First-principles data

## elementary step cyclo[CH₂CH₂CH₂CH₂CHCH]* → cyclo[CH₂CH₂CH₂CHCHCH]* + H* on the W(110) surface
RPBE//rev-vdW-DF2 results
activation energy from the adsorbed reactant: 0.33 eV
ETS − E(gas-phase reactant): -0.14 eV

## non-crystalline InGaZnO₄ formed by cooling at 270 kelvin per picosecond, In atom (bonded to 6 O; 3.89 Å from the defect) at interstitial H (charge -1; as H on metal; nearest metals Zn at 1.7 Å, In at 1.8 Å, Ga at 2.5 Å, Zn at 3.3 Å and Zn at 3.3 Å)
HSE06 on r²SCAN geometries results
remark: such values missed their lab check, which had only other elements; a learned potential made the glass; usually not the lowest form at this charge
QCC C_Q for In-115: 222 MHz

## wurtzite GaN (space group P63mc), Si on Ga's site next to a vacancy of Ga, charge +1, spin 3/2, about C1 symmetry, nucleus: Ga with 4 N at 1.92 to 1.98 Å, 4.75 Å from the atom with the most spin
r²SCAN on HSE06 geometries results
remark: a state with opposed spins is lower; the ground state is unsure; the isotropic part lacks core polarization; in a test radical the isotropic part was over 25% off the all-electron value
isotropic hyperfine parameter a(⁶⁹Ga): -35.7 MHz
axial hyperfine coupling constant b of ⁶⁹Ga (with A∥ = a + 2b): 0.34 MHz

## Si(111), with one H on each top Si atom, etch step (*Si)Si(OH)3 + HF(g) → *SiH + SiF(OH)3(g) (HF breaking the last Si-Si back bond), 1.15 nm² cell
HSE06-D3(BJ)//r²SCAN+rVV10 with a ωB97M-V cluster correction results
remark: not checked against measurements
adsorption energy E_ads before reaction (negative = exothermic): -0.51 eV
relative energy of the separated products (separated reactants = 0): -1.28 eV
relative energy of the adsorbed product state (separated reactants = 0): -1.55 eV
energy required to desorb the volatile reaction product: 0.27 eV

## amorphous In-Ga-Zn oxide (In:Ga:Zn = 3:1:2), O atom (bonded to 2 In and 1 Ga; to 2 In, 1 Ga and 1 Zn without the defect; 3.02 Å from the defect) at an O vacancy (charge +2; the missing O was bonded to 3 In and 1 Zn; nearest metals In at 2.4 Å, In at 2.4 Å, In at 2.4 Å, Zn at 2.9 Å and In at 3.2 Å)
HSE06 on r²SCAN geometries results
remark: such values missed their lab check; a learned potential made the glass
NQCC C_Q for ¹⁷O: -3.27 MHz

## gaseous SeMe(SMe), name: (methanethiolato)(methyl)selenium
ωB97X-D3(BJ) results
zero-point vibrational energy: 2.102 eV

## amorphous In-Ga-Zn oxide (In:Ga:Zn = 1:1:4), Ga atom (bonded to 4 O at 1.85 to 1.90 Å), defect-free, quenched sample 2
DFT-r2SCAN results
remark: such values missed their lab check; a learned potential made the glass
C_Q(⁷¹Ga): 20.7 MHz
asymmetry ηQ of the quadrupole coupling tensor: 0.57

## transition state of the gas-phase oxidative addition CoCp(CO) + CH3CH2I → Co(C2H5)CpI(CO), on the S = 0 spin surface
ωB97X-D3(BJ) results
remark: spin-contaminated
unsigned imaginary frequency νi: 674 1/cm
Hirshfeld partial charge summed over the first reactant's atoms: -0.07 e
magnitude of the net spin population on the first reactant's atoms: 0.23

## non-crystalline SiO₂ with 4.1 surface OH groups per square nanometer, reaction O-H* + HfCp(OMe)3 → O-Hf(OMe)3* + CpH (HfCp(OMe)3 = (cyclopentadienyl)trimethoxohafnium), surface cell area 1.45 nm²
optB88-vdW//r²SCAN+rVV10 results
remark: not checked against measurements; one patch of a glass that a learned potential made; the reference surface relaxed to a lower form; the slab has a lower form
ΔE_rxn (separated reactants → adsorbed products): -1.92 eV
overall energy change of reaction from isolated reactants to isolated products: -1.01 eV
energy cost of desorbing the volatile by-product: 0.91 eV

## TiN(100) (clean surface), reaction imidazole → N2C3H3* + H* (by N-H scission, with the H going to the surface's N), 1.16 nm² surface unit cell, gas-phase pressure of 10 Pa
transition-state theory on optB88-vdW//r²SCAN+rVV10 results
remark: r2SCAN+rVV10 missed its lab check on sticking probabilities; its electronic state is in doubt; with estimated vibrations
log10[k(250 °C)/s⁻¹] for the adsorbed precursor state reacting: 5.1

## gas-phase reaction Ir(nacnac)3 → Ir(nacnac)2 + nacnac, nacnac: N,N'-dimethyl-2,4-pentanediiminato
ωB97M(2)//PBE0-D3(BJ) results
remark: not checked against measurements
enthalpy of bond dissociation at 298 K: 382.5 kJ mol⁻¹

## InP (F-43m) with Te replacing 1.56% of the P atoms (3.1×10²⁰ cm⁻³), without spin-orbit coupling, r2SCAN+rVV10 cell size and shape kept as before doping, periodically spaced neutral dopants
TASK on r²SCAN geometries results
remark: the same calculation in HSE06 missed its lab check; the sampled k-points may miss some valleys
EF − E_VBM: 2.448 eV
energy upshift ΔE of the fundamental absorption edge: 0.705 eV
optical effective mass of the conduction electrons: 0.267 mₑ
bare free-carrier plasmon energy: 1.26 eV

## the gas-phase reaction Cd(NEt2)2 → Cd(NHEt)(NEt2) + C2H4
ωB97M(2)//PBE0-D3(BJ) results
remark: not checked against measurements; a lower saddle may have been missed
one-step enthalpy of the transition state relative to the reactants at 298 K: 253.3 kJ mol⁻¹

## Hf₀.₅Zr₀.₅O₂:(Nb,N) in the polar Pca2₁ phase, 12.5% cation-site Nb and 6.25% anion-site N, at zero stress, single quasirandom Hf₁₄Zr₁₄Nb₄O₆₀N₄ supercell without domain walls, tensor axes: 1 long axis, 3 along P (P = 0 in fluorite)
DFT (LDA) results
remark: not checked against measurements
33 component of the piezoelectric stress tensor e: -1.43 C/m²
31 component of the piezoelectric stress tensor e: -1.46 C/m²
32 component of the piezoelectric stress tensor e: -1.58 C/m²
15 component of the piezoelectric stress tensor e: -0.28 C/m²
24 component of the piezoelectric stress tensor e: 0.80 C/m²

## free-standing (100) slab of polar orthorhombic (Pca21) HfO₂ with 6 cation layers, polar axis ∥ c, biaxial strain ε = +3%, uncapped
one-shot HSE06 on r²SCAN+rVV10 orbitals and geometries results
remark: not checked against measurements; it may have no barrier to the lower form; only metastable; the k-mesh can miss a band edge
VBM depth below the mean vacuum level of the two faces: 8.19 eV
E_vac − E_CBM averaged over both faces: 2.46 eV
computed VBM–CBM gap (counting any surface states): 5.73 eV

## YPd2Si (space group Pnma), r2SCAN structure, axes c < b < a
PBEsol + Boltzmann transport with a constant mean free path results
remark: the same calculation in r2SCAN missed its lab check; so anisotropic that a polycrystal's value can lie far from the mean
ordinary RH (B ∥ a, B → 0, 295 K): -2.91 ×10⁻¹⁰ m³/C
295 K ordinary Hall coeff. (low field, B along b, − for electrons, + for holes): 1.24 ×10⁻¹⁰ m³/C
ordinary weak-field Hall coefficient at 295 K with the field along the c axis (negative for electron-like carriers): -7.72 ×10⁻¹⁰ m³/C
directional mean of the ordinary Hall coefficient for ωcτ ≪ 1 at 295 K (RH < 0 for electrons): -3.13 ×10⁻¹⁰ m³/C